Simulation summary

formula	symmetry	method	result
ZrPtZn₃	P2₁/m	r²SCAN	closest Zn–Zn contact distance 2.47 Å; shortest Pt–Zn bond length 2.58 Å; shortest Zr–Zn bond length 2.80 Å
Y(IO₃)₃	P2₁/c	r²SCAN	shortest I–O bond length 1.79 Å; shortest Y–O bond length 2.24 Å